Computed values

1. NaSrP [P$\bar{6}$2m], +0.5% (0001) biaxial strain: GLLB-SC computed band gap E$_g$ 3.02 eV